DFT results

The band of the bend of GeH bonded to Ge and two Si (2 modes per cell) at the reacting site after the step SbH3(g) → SbH2* + H* (at the two atoms of one dimer (bare Ge and bare Ge)) on Si(001)-(2×1) surface terminated with hydrogen except at the reaction site (supercell cross-section 2.4 nm²) was studied in DFT (PBEsol) (remark: the product may have lower forms), where its mean harmonic wavenumber weighted by IR intensity equals 540 cm-1.

Within DFT (r2SCAN), an O atom (bonded to 2 In, 1 Ga and 1 Zn; 2.99 Å from the defect) at interstitial H (charge +1; as a hydroxyl; nearest metals Ga at 2.3 Å, Ga at 2.3 Å, Zn at 2.4 Å, Zn at 2.5 Å and In at 2.6 Å) in In-Ga-Zn oxide (amorphous, 2:2:1 metal atomic ratio) (remark: such values missed their lab check; a learned potential made the glass; includes a lasting rearrangement of the glass) is found to have a ¹⁷O quadrupole coupling C_Q (eQV_zz/h) of -2.01 MHz and a η$_Q$ of 0.67.

The reaction Hf(NMe2)4 → C8H23HfN4* + H* (by C-H scission; Hf(NMe2)4 = tetrakis(dimethylamido)hafnium) at a full inhibitor layer of C6H6 (bound by C6H6 → C6H5* + ½ H2; 2.7 per nm²) on bare (110) face of tungsten (surface cell area 1.48 nm², p = 10 Pa) was studied in transition-state theory on r2SCAN+rVV10 (remark: not checked against measurements; with estimated vibrations), where its Arrhenius activation energy of the reaction from the adsorbed state at 250 °C equals 1.44 eV, its base-10 logarithm of the Arrhenius A factor for reaction from the adsorbed precursor state in s⁻¹ at 250 °C equals 8.5, its log10 of the rate constant from the adsorbed state in s⁻¹ at 250 °C equals -5.4 and its log10 of the reaction probability per surface collision at 250 °C equals -16.3.

interstitial Cl in a stack of orthorhombic Hf0.5Zr0.5O2 between TiN(111) electrodes with 5.6 more O per nm² (1.5 Å from the terminating plane of the electrode at interface 1, density per area 6.3×10¹³ cm⁻²) was studied in DFT (PBEsol) (remark: one site in one model; the defect moves or rebonds away from this site), where its number of electrons transferred from the defect to the electrode (Bader) equals 0.42 and its Bader charge on Cl equals -0.79 e.

An ordered monolayer of the thiol C8H18S (R-SH → RS* + H*, R = octyl, H* on a surface anion) on bare GaN(10-10) surface (molecules packed at 2.43 per nm², 2 to a cell) was studied in BEEF-vdW on rev-vdW-DF2 geometries (remark: not checked against measurements), where its ΔE$_{rxn}$ per molecule (vs uncoated surface + gas, negative if favourable) equals -2.99 eV.

Within CCSD(T)//ωB97X-D3(BJ), the gas-phase dissociative electron attachment e⁻ + Ir(OMe)3 → Ir(OMe)2 + OCH3⁻ (remark: not checked against measurements; a ground state's spin is unsure) is found to have a thermochemical threshold E$_{th}$(0 K) of 1.26 eV.

Within optB86b-vdW on r2SCAN geometries, vacancy-assisted Al migration in orthorhombic NiSi (nickel monosilicide) (Pnma) (at a Si lattice site with a paired Si vacancy, cell axes ordered b < a < c) (remark: not checked against measurements) is found to have a solute–vacancy binding energy (positive = attractive) of -0.05 eV.

Within optB86b-vdW on r2SCAN geometries, Co interstitial migration in hexagonal AlCTi$_2$ (P6$_3$/mmc) (remark: not checked against measurements) is found to have a migration barrier within the (001) plane of 0.54 eV, an upper limit on the migration energy for diffusion in all three dimensions of 4.99 eV and a formation energy of the highest transition state for Co migration, referenced to bulk Co of 1.14 eV.

Within LAK ΔSCF on r2SCAN geometries, a Ga atom (neighbours O at 1.81, 1.82, 1.86 and 2.00 Å; nearest metal Ga at 3.14 Å; 2.42 Å from the defect) at interstitial H (charge +1; as a hydroxyl; nearest metals Ga at 2.4 Å, Zn at 2.8 Å, In at 2.8 Å, In at 3.4 Å and In at 3.5 Å) in In-Ga-Zn oxide (amorphous, 2:3:1 metal atomic ratio) (remark: not checked against measurements; a learned potential made the glass; without the cell's charged background, about 0.2 eV higher per unit of positive charge) is found to have a Ga 2p core-level shift (CLS) from the mean Ga binding energy in the pristine film of 0.48 eV.

The reaction Ru(tmm)(CO)3 → Ru(tmm)(CO)2* + CO* (Ru(tmm)(CO)3 = tricarbonyl(trimethylenemethane)ruthenium) at a full inhibitor layer of 3-hexyne (bound by hexyne → C6H9* + ½ H2; 3.2 per nm²) on bare Ru(0001) (1.57 nm² cell) was studied in rev-vdW-DF2//r2SCAN+rVV10 (remark: not checked against measurements), where its transition-state energy relative to the separated reactants equals 1.70 eV, its barrier height measured from the adsorbed state equals 2.04 eV, its inhibitor-induced shift in transition-state energy (inhibited minus uninhibited surface, each at its best site) equals 5.03 eV and its reaction energy to the adsorbed products, relative to the separated reactants equals -0.15 eV.

clean Si-Co-Si trilayer-terminated CoSi$_2$(111) with adsorbed HF (coverage 0.91 × 10¹⁴ cm⁻², molecular state) was studied in r2SCAN+rVV10 (remark: not checked against measurements), where its ΔE$_{ads}$ (negative means binding) equals -0.23 eV.

wurtzite GaN co-doped with Zn (8.33% of cation sites) and Nb (4.17% of cation sites) (cell and ions relaxed to zero stress, single Ga$_{42}$Zn$_4$Nb$_2$N$_{48}$ SQS cell) was studied in r2SCAN+rVV10 (remark: this method missed its lab check), where its ε∞ (E ⊥ c) equals 5.67 and its high-frequency dielectric constant parallel to the c axis equals 5.85.

Within transition-state theory on HSE06-D3(BJ)//r2SCAN+rVV10, the reaction O-[C4H12NSi]* + Mo(NMe2)4 → O-Mo(NMe2)3* + [C4H12NSi]NMe2 (Mo(NMe2)4 = tetrakis(dimethylamido)molybdenum) at a full inhibitor layer of bis(dimethylamino)dimethylsilane (bound by SiMe2(NMe2)2 + H* → SiC4H12N* + C2H7N; 1.8 per nm²) on OH-terminated amorphous Al$_2$O$_3$ (7.2 OH nm⁻²) (surface cell area 1.11 nm², p = 10 Pa) (remark: not checked against measurements; an unconfirmed saddle; its electronic state is in doubt; one patch of a glass that a learned potential made; the slab has a lower form; with estimated vibrations) is found to have a log10 of the rate constant from the adsorbed state in s⁻¹ at 250 °C of -18.0.

Within ωB97M-V//ωB97X-D3(BJ), the OH⁺ + GeF(OH)$_2$ + 2e⁻ fragmentation channel of gas-phase GeF(OH)$_3$ under electron impact (remark: not checked against measurements) is found to have a thermochemical threshold E$_{th}$(0 K) of 17.36 eV.

The Mg–N complex (MgHf–NO) in orthorhombic HfO$_2$ (hafnium dioxide) (Pca2$_1$) (most stable configuration of each charge state) was studied in DFT (r2SCAN) (remark: not checked against measurements), where its relaxation volume for q = +3, E$_F$ at the VBM equals 6.9 Å³, its relaxation volume of the defect with charge +3, electron chemical potential at the CBM equals 12.2 Å³, its dE_f/dε_∥ ((001) biaxial strain, tension positive, charge state +3, E$_F$ = E$_{VBM}$) equals -99 meV/% and its strain sensitivity of the charged-state formation energy at the VBM, q = +3, uniaxial tensile stress along [100], signed per unit tensile strain equals -54 meV/%.

Within r2SCAN+rVV10, a regular Hf-O bond near the interface of amorphous HfO2 on monolayer MoS2 (2.1 Å into the amorphous HfO2 from interface 1, total charge 0, reaction: Hf-O + H2 → Hf-H + H-O) (remark: one path at one site in one model; only H's modes are counted; not checked against measurements) is found to have a ZPE correction to the forward barrier (H) of -0.057 eV, a ΔE$_{ZPE}$‡ (forward, D) of -0.040 eV, a zero-point shift of the backward barrier, protium of -0.095 eV, a zero-point vibrational energy correction to the reverse activation barrier, deuterium isotope of -0.067 eV, a reaction-energy shift from zero-point motion for ¹H of 0.038 eV and a ZPE correction to the reaction energy (D) of 0.027 eV.

Within r2SCAN+rVV10, a-GeO$_2$ (remark: a learned potential made the glass) is found to have a density of 3.45 g cm⁻³.

Within PBE0-D3(BJ), the gas-phase reaction Si(NEtMe)(OMe)3 → SiH(OMe)3 + MeN=CHMe (remark: not checked against measurements) is found to have a single-step barrier height in enthalpy at 298 K of 295.2 kJ mol⁻¹ and a molar entropy of activation for one step at 298 K and 1 bar of -14 J/(mol K).

gaseous RuCl3(NH2) (name: amidotrichlororuthenium) was studied in CCSD(T)//ωB97X-D3(BJ) (remark: not checked against measurements; a ground state's spin is unsure), where its EA_ad equals 3.40 eV and its anion vertical electron detachment energy (VEDE) equals 4.05 eV.

Within r2SCAN ΔSCF on r2SCAN+rVV10 geometries, a C atom (in C12H34N4Zr; bonded to 2 H, N and C; one of 4 alike) of reacted Zr(NEtMe)4 (turned into C12H34N4Zr (with H2 from the slab, on O)) on SiO$_2$(101) (α-cristobalite, single SiOH: 4.9 nm⁻²) (θ = 0.61 nm⁻²) (remark: not checked against measurements; other products may be lower) is found to have a core-level C 1s binding-energy shift (relative to C bonded to 2 H, N and C in gaseous Zr(NEtMe)4) of 0.99 eV, an initial-state part of the C 1s shift (relative to C bonded to 2 H, N and C in gaseous Zr(NEtMe)4) of 1.54 eV and a final-state (screening) part of the C 1s shift (relative to C bonded to 2 H, N and C in gaseous Zr(NEtMe)4) of -0.55 eV.

Within r2SCAN+rVV10, Pb/h-BN free-standing monolayer with a pentagon-heptagon grain boundary, tilt angle 21.8°, homoelemental B-B bonds (one Pb atom) (remark: not checked against measurements; assumes that the spin changes freely) is found to have an E$_a$ for penetration of the sheet from above, from the landing site of 7.37 eV and a permeation barrier through the sheet from the lower side, relative to the adsorption site where the atom lands of 7.36 eV.

Within RPBE//rev-vdW-DF2, the decomposition CH$_3$CH(CH$_2$)CH$_3$* → CH$_3$C(CH$_2$)CH$_3$* + H* over Al-terminated γ-TiAl(110) is found to have an E$_{TS}$ − E$_{IS}$, with the adsorbed reactant as initial state of 1.19 eV.

Within LAK on r2SCAN geometries, a Zn atom (neighbours O at 1.94, 1.95 and 2.02 Å; H at 1.66 Å; nearest metal Zn at 2.93 Å; 1.66 Å from the defect) at an O vacancy holding two H (charge 0; as two H on metals; the missing O was bonded to 3 In and 1 Zn; nearest metals In at 2.1 Å, In at 2.3 Å, Zn at 2.3 Å, In at 2.4 Å and Zn at 2.9 Å) in a-InGaZnO$_4$ (remark: such values missed their lab check; a learned potential made the glass; includes a lasting rearrangement of the glass) is found to have a ⁶⁷Zn quadrupolar coupling constant C_Q of -16.1 MHz and a η$_Q$ of 0.81.

An O atom (neighbours Zn at 2.02 Å (which has 4 O), In at 2.09 Å (6 O), Zn at 2.09 Å (5 O), In at 2.16 Å (5 O); 2.66 Å from the defect) at interstitial H (charge 0; as H on metal; nearest metals Zn at 1.7 Å, In at 2.1 Å, Zn at 3.0 Å, Zn at 3.3 Å and In at 3.4 Å) in amorphous oxide of In and Zn in the atomic ratio 2:1 was studied in HSE06 on r2SCAN geometries (remark: a learned potential made the glass; the structure isn't a minimum in HSE06; this form is never the stable one in HSE06), where its s contribution to the local spin moment in the PAW sphere equals 0.002 electrons and its p component of the local spin magnetization in the PAW sphere equals 0.070 electrons.

Within CCSD(T)//ωB97X-D3(BJ), dissociative electron attachment to gas-phase MoF$_4$Cl yielding Cl⁻ and MoF$_4$ (remark: not checked against measurements; some of this molecule's thresholds have a large triples correction) is found to have a thermochemical threshold E$_{th}$(0 K) of -0.88 eV.

The reaction HF(g) → HF(surface, split or whole) on hydroxylated β-Ga2O3(010), with 5.8 terminal OH and 5.8 bridging OH per nm², after adsorbing 0.7 HF per nm² (1.37 nm² cell) was studied in rev-vdW-DF2//r2SCAN+rVV10 (remark: not checked against measurements), where its mean reaction energy between zero coverage and this coverage equals -1.28 eV.

the gas-phase dissociative ionization e⁻ + SiMe2(OMe)2 → SiMe(OMe)2⁺ + CH3 + 2 e⁻ was studied in PBE0-D3(BJ)//ωB97X-D3(BJ) (remark: not checked against measurements), where its thermochemical threshold E$_{th}$(0 K) equals 9.92 eV.

Within DFT (r2SCAN), a Ga atom (bonded to 5 O; 3.88 Å from the defect) at an O vacancy holding two H (charge +2; as one H on metal and a hydroxyl; the missing O was bonded to 1 In, 1 Ga and 2 Zn; nearest metals In at 1.8 Å, Zn at 2.0 Å, Zn at 2.2 Å, Ga at 2.4 Å and Zn at 3.6 Å) in In-Ga-Zn oxide (amorphous, 2:1:1 metal atomic ratio) (remark: not checked against measurements; a learned potential made the glass; without the cell's charged background, about 0.2 eV higher per unit of positive charge; with the core hole its sign may differ) is found to have a Ga 1s binding energy shift in the initial-state approximation, relative to the Ga mean in the pristine film of 0.06 eV and a Ga 1s binding energy shift in the initial-state approximation, relative to the same atom without the defect of 0.15 eV.

Within rev-vdW-DF2//r2SCAN+rVV10, the reaction Hf(CH3)3* + F* + Al(CH3)3(g) → Hf(CH3)4* + AlF(CH3)2(g) at a top Hf atom (originally bonded to 6 F) on amorphous HfOF2 (1.39 nm² cell) (remark: not checked against measurements; one site of one small amorphous model) is found to have a reaction energy of the ligand's uptake of 0.48 eV.

Within DFT (r2SCAN), amorphous In-Hf-Zn oxide (In:Hf:Zn = 3:1:2) (remark: a learned potential made the glass; not checked against measurements) is found to have a fraction of 5-fold coordinated Hf atoms of 2 %, a fraction of 6-fold coordinated Hf atoms of 68 % and a fraction of 7-fold coordinated Hf atoms of 30 %.

Within ωB97M-V//ωB97X-D3(BJ), gaseous MoF5(NH2) (name: amidopentafluoromolybdenum) is found to have a N 2p contribution to the orbital from which the electron is removed in vertical ionisation of 71 %, a F 2p contribution to the orbital from which the electron is removed in vertical ionisation of 16 %, a Mo 4d contribution to the orbital from which the electron is removed in vertical ionisation of 12 % and a r.m.s. radius of the orbital that loses an electron on vertical ionisation of 1.4 Å.

the gas-phase dissociation Co(CO)(NO)(SMe2) → Co(CO)(SMe2) + NO was studied in ωB97M-V//ωB97X-D3(BJ) (remark: not checked against measurements; spin-contaminated), where its BDE(0 K) equals 1.70 eV.